crystal & symmetry & case & theory & remark & surface energy per unit area [J/m2] \\
\hline
ZnIn2Ga2As4Te & P1 & (3-10) surface & r²SCAN+rVV10 & - & 0.7 \\
LaOS & Cmce & (100) surface & DFT-r2SCAN & - & 0.7 \\
AlBe$_{2}$CuTe$_{4}$ & I$\bar{4}$ & (103)-oriented surface & r²SCAN+rVV10 & - & 0.7 \\
MgSb$_{4}$Zn & F222 & (110)-oriented surface & DFT-r2SCAN & - & 0.4 \\
Al$_{7}$Cu$_{2}$LiZn$_{2}$ & P4/mmm & (100)-oriented surface & DFT-r2SCAN & - & 1.0 \\
As$_{2}$BeSi & P$\bar{4}$m2 & (211)-oriented surface & DFT-r2SCAN & - & 1.1 \\
Ag$_{3}$In$_{4}$NaS$_{8}$ & R$\bar{3}$m & (11$\bar{2}$6)-oriented surface & DFT-r2SCAN & perhaps lowered by a distortion & 0.5 \\
PbSc$_{3}$Te$_{6}$ & C2/m & (001)-oriented surface & DFT-r2SCAN & - & 0.2 \\
GeHf$_{3}$ & P4$_{2}$/n & (100)-oriented surface & DFT-r2SCAN & - & 2.0 \\
MnNi$_{8}$Y$_{3}$ & R3m & (0001)-oriented surface & DFT-r2SCAN & - & 1.6 \\
Be$_{3}$O$_{8}$V$_{2}$ & P$\bar{4}$ & (001)-oriented surface & DFT-r2SCAN & - & 1.1 \\
NbO$_{6}$PbTlZr & R3m & (01$\bar{1}$2)-oriented surface & DFT-r2SCAN & - & 0.8 \\
AlMg$_{3}$Rh$_{4}$ & R$\bar{3}$m & (0001)-oriented surface & DFT-r2SCAN & - & 2.1 \\
Cu(CO)(HF)(BF4) & P21/m & (11-1) surface & r²SCAN+U+rVV10 & - & 0.1 \\
B$_{12}$U & Fm$\bar{3}$m & (211)-oriented surface & DFT-r2SCAN & - & 3.2 \\
U4WMo & P6/mmm & (10-13) surface & DFT (LDA) & - & 2.6 \\
Cd2Se3S & P21 & (001) surface & r²SCAN+rVV10 & - & 0.4 \\
Pb$_{4}$SrTe$_{5}$ & I4/m & (001)-oriented surface & r²SCAN+rVV10 & - & 0.3 \\
TiV2B4 & Immm & (141) surface & DFT-r2SCAN & - & 3.6 \\
HfO$_{8}$TiZr$_{2}$ & P$\bar{1}$ & (21$\bar{1}$)-oriented surface & DFT-r2SCAN & - & 1.2 \\
As$_{4}$GeMn$_{3}$ & I$\bar{4}$2m & (103)-oriented surface & DFT-r2SCAN & perhaps lowered by a distortion & 0.7 \\
TcZr$_{8}$ & R$\bar{3}$ & (2$\bar{1}$$\bar{1}$3)-oriented surface & DFT-r2SCAN & - & 1.7 \\
Ba$_{2}$O$_{6}$PbTi & Pmc2$_{1}$ & (210)-oriented surface & DFT-r2SCAN & - & 1.0 \\
H$_{2}$Mg$_{3}$O$_{2}$ & R$\bar{3}$m & (0001)-oriented surface & r²SCAN+rVV10 & - & 0.1 \\
AuCuGe$_{2}$Te$_{6}$Tl$_{2}$ & C2/c & (110)-oriented surface & DFT-r2SCAN & - & 0.1 \\
Hf$_{4}$NiPt$_{3}$ & Pmm2 & (112)-oriented surface, spin polarization neglected & DFT-r2SCAN & - & 1.9 \\
BCdLiSe$_{3}$ & Cc & (021)-oriented surface & r²SCAN+rVV10 & - & 0.5 \\
LiTiZn$_{2}$ & Fm$\bar{3}$m & (100)-oriented surface & DFT-PBEsol & - & 1.7 \\
cubic CdO$_{2}$ & - & (100)-oriented surface & DFT-PBEsol & - & 0.6 \\
KAg3Au2 & P6/mmm & (10-10) surface & DFT-r2SCAN & - & 0.7 \\
AlB$_{4}$Y & Cmmm & (201)-oriented surface & DFT-r2SCAN & - & 2.1 \\
C$_{10}$Ca$_{3}$Y$_{2}$ & C2/m & (31$\bar{2}$)-oriented surface & DFT-r2SCAN & - & 0.6 \\